amorphous InGaZnO4, O atom (bonded to 3 In and 1 Zn; 2.64 Å from the defect) at an O vacancy (charge 0; the missing O was bonded to 3 In and 1 Zn; nearest metals Zn at 1.6 Å, In at 2.0 Å, In at 2.3 Å, In at 2.5 Å and Zn at 3.0 Å)
functional: LAK on r²SCAN geometries
remark: such values missed their lab check; a learned potential made the glass
quadrupole coupling C_Q of ¹⁷O: 1.57 MHz